Simulation summary

When the reaction O-H* + Ru(tmm)(CO)3 → O-Ru(CO)3(tmm·H)* (Ru(tmm)(CO)3 = tricarbonyl(trimethylenemethane)ruthenium) at a full inhibitor layer of 1,2,4-triazole (bound by triazole + OH* → C2H2N3* + H2O; 3.4 per nm²), less one molecule per cell, on amorphous SiO2 with 4.1 OH/nm² (10 Pa gas pressure, 1.45 nm² cell) is calculated with transition-state theory on HSE06-D3(BJ)//r2SCAN+rVV10 (remark: not checked against measurements; one patch of a glass that a learned potential made; the slab has a lower form; with estimated vibrations), the Arrhenius activation energy referenced to the adsorbed state at 250 °C is 1.58 eV, the decadic logarithm of the rate coefficient in s⁻¹ for reaction out of the adsorbed state at 250 °C is -2.4, the log10 of the rate constant of the reverse reaction in s⁻¹ at 250 °C is 2.8 and the log10 of the site-normalized forward reaction rate in s⁻¹ at 250 °C, treating the reaction as irreversible is -10.2.

We ran transition-state theory on HSE06-D3(BJ)//r2SCAN+rVV10 on the reaction O-H* + Ru(tmm)(CO)3 → O-Ru(CO)3(tmm·H)* (Ru(tmm)(CO)3 = tricarbonyl(trimethylenemethane)ruthenium) at a full inhibitor layer of 3-hexyne (bound by hexyne + H* → C6H11*; 2.5 per nm²), less one molecule per cell, on amorphous HfO2 with 6.7 OH per nm² (1.19 nm² cell, gas at 10 Pa) (remark: not checked against measurements; from a constrained structure, not a true saddle; one patch of a glass that a learned potential made; the true top may be higher; with estimated vibrations) and found that its Arrhenius activation energy referenced to the adsorbed state at 250 °C is 1.45 eV, its decadic logarithm of the rate coefficient in s⁻¹ for reaction out of the adsorbed state at 250 °C is -2.1, its log10 of the rate constant of the reverse reaction in s⁻¹ at 250 °C is 5.5 and its log10 of the site-normalized forward reaction rate in s⁻¹ at 250 °C, treating the reaction as irreversible is -7.8.

When the reaction Mo(CO)6 → Mo(CO)5* + CO at a full inhibitor layer of 2,2,6,6-tetramethyl-3,5-heptanedione (enol) (bound by Hthd + OH* → C11H19O2* + H2O; 1.8 per nm²), less one molecule per cell, on amorphous Al2O3 with 7.2 OH/nm² (10 Pa gas pressure, 1.11 nm² cell) is calculated with transition-state theory on rev-vdW-DF2//r2SCAN+rVV10 (remark: not checked against measurements; one patch of a glass that a learned potential made; the slab has a lower form; with estimated vibrations), the Arrhenius activation energy referenced to the adsorbed state at 250 °C is 1.13 eV, the decadic logarithm of the rate coefficient in s⁻¹ for reaction out of the adsorbed state at 250 °C is 0.9, the log10 of the rate constant of the reverse reaction in s⁻¹ at 250 °C is 6.6 and the log10 γ (γ = reaction probability per collision) at 250 °C is -11.3.

We ran transition-state theory on optB88-vdW//r2SCAN+rVV10 on the reaction Hf(NMe2)4 → C8H23HfN4* + H* (by C-H scission; Hf(NMe2)4 = tetrakis(dimethylamido)hafnium) at a full inhibitor layer of acetic acid (bound by AcOH → C2H3O* + O* + ½ H2; 3.9 per nm²) on Mo(110) (clean surface) (10 Pa gas pressure, 1.54 nm² cell) (remark: not checked against measurements; with estimated vibrations) and found that its Arrhenius activation energy referenced to the adsorbed state at 250 °C is 0.78 eV, its decadic logarithm of the rate coefficient in s⁻¹ for reaction out of the adsorbed state at 250 °C is 1.6 and its log10 γ (γ = reaction probability per collision) at 250 °C is -8.2.

We ran transition-state theory on optB88-vdW//r2SCAN+rVV10 on the reaction N-H* + MoO2Br2 → N-MoO2Br* + HBr at a full inhibitor layer of acetic acid (bound by AcOH + NH2* → C2H3O2* + NH3; 4.3 per nm²), less one molecule per cell, on amorphous Si3N4 with 4.3 NH2 and 4.3 NH per nm² (1.16 nm² cell, gas at 10 Pa) (remark: not checked against measurements; its edge-sharing tetrahedra may be unusually reactive; one patch of a glass that a learned potential made; the slab has a lower form; with estimated vibrations) and found that its Arrhenius activation energy referenced to the adsorbed state at 400 °C is 1.27 eV, its decadic logarithm of the rate coefficient in s⁻¹ for reaction out of the adsorbed state at 400 °C is 3.7, its log10 of the rate constant of the reverse reaction in s⁻¹ at 400 °C is 11.4 and its log10 γ (γ = reaction probability per collision) at 400 °C is -4.4.

We ran transition-state theory on rev-vdW-DF2//r2SCAN+rVV10 on the reaction RuCp2 → C10H9Ru* + H* (by C-H scission; RuCp2 = bis(cyclopentadienyl)ruthenium) at a full inhibitor layer of aniline (bound by aniline → C6H6N* + ½ H2; 5.4 per nm²), less one molecule per cell, on Cu(111) (clean surface) (10 Pa gas pressure, 1.48 nm² cell) (remark: not checked against measurements; a higher saddle may lie on the way; with estimated vibrations) and found that its Arrhenius activation energy referenced to the adsorbed state at 250 °C is 3.52 eV, its decadic logarithm of the rate coefficient in s⁻¹ for reaction out of the adsorbed state at 250 °C is -21.2, its log10 of the rate constant of the reverse reaction in s⁻¹ at 250 °C is 5.3 and its log10 γ (γ = reaction probability per collision) at 250 °C is -33.4.

When the reaction HfCp(NMe2)3 → C11H22HfN3* + H* (by C-H scission; HfCp(NMe2)3 = (cyclopentadienyl)tris(dimethylamido)hafnium) at a full inhibitor layer of 1-hexyne (bound by BuCCH → C6H9* + ½ H2; 5.4 per nm²) on W(110) (clean surface) (10 Pa gas pressure, 1.48 nm² cell) is calculated with transition-state theory on optB88-vdW//r2SCAN+rVV10 (remark: not checked against measurements; from a constrained structure, not a true saddle; with estimated vibrations), the Arrhenius activation energy referenced to the adsorbed state at 250 °C is 5.29 eV, the decadic logarithm of the rate coefficient in s⁻¹ for reaction out of the adsorbed state at 250 °C is -42.8 and the log10 γ (γ = reaction probability per collision) at 250 °C is -54.9.

We ran transition-state theory on optB88-vdW//r2SCAN+rVV10 on the reaction Ru(chd)(CO)3 → Ru(chd)(CO)3* (between the inhibitors; Ru(chd)(CO)3 = tricarbonyl(1,3-cyclohexadiene)ruthenium) at a full inhibitor layer of pyridine (bound by pyridine → pyridine*; 2.5 per nm²) on Ru(0001) (clean surface) (10 Pa gas pressure, 1.57 nm² cell) (remark: not checked against measurements; from a constrained structure, not a true saddle; the inhibitors move aside, over an unknown barrier; the top may be a constrained point on the way into the layer; with estimated vibrations) and found that its Arrhenius activation energy referenced to the adsorbed state at 250 °C is 1.38 eV, its decadic logarithm of the rate coefficient in s⁻¹ for reaction out of the adsorbed state at 250 °C is -2.7, its log10 of the rate constant of the reverse reaction in s⁻¹ at 250 °C is -14.0 and its log10 γ (γ = reaction probability per collision) at 250 °C is -14.3.

When the reaction MoO2Cl2 → MoO2Cl* + Cl* at a full inhibitor layer of bis(dimethylamino)dimethylsilane (bound by SiMe2(NMe2)2 → SiC4H12N* + C2H6N*; 1.1 per nm²), less one molecule per cell, on bare TiN(100) (1.78 nm² cell, gas at 10 Pa) is calculated with transition-state theory on optB88-vdW//r2SCAN+rVV10 (remark: not checked against measurements; its electronic state is in doubt; with estimated vibrations), the Arrhenius activation energy referenced to the adsorbed state at 400 °C is 0.86 eV, the decadic logarithm of the rate coefficient in s⁻¹ for reaction out of the adsorbed state at 400 °C is 6.8, the log10 of the rate constant of the reverse reaction in s⁻¹ at 400 °C is 10.4 and the log10 of the site-normalized forward reaction rate in s⁻¹ at 400 °C, treating the reaction as irreversible is 4.2.

We ran transition-state theory on HSE06-D3(BJ)//r2SCAN+rVV10 on the reaction Mo(CO)5* + H2 → Mo(CO)5(H2) (which leaves the surface) on amorphous Ta2O5 (OH density 4.7 nm⁻²) bearing the surface product of Mo(CO)6 → Mo(CO)5* + CO (10 Pa gas pressure, 1.27 nm² cell) (remark: not checked against measurements; one patch of a glass that a learned potential made; the slab has a lower form) and found that its Arrhenius activation energy referenced to the adsorbed state at 250 °C is 0.76 eV, its decadic logarithm of the rate coefficient in s⁻¹ for reaction out of the adsorbed state at 250 °C is 5.4, its log10 of the rate constant of the reverse reaction in s⁻¹ at 250 °C is 9.9, its Arrhenius activation energy for desorption of the gaseous product at 250 °C is 0.79 eV, its lg(k_des/s⁻¹) for gaseous product desorption, T = 250 °C is 10.5 and its log10 γ (γ = reaction probability per collision) at 250 °C is -6.8.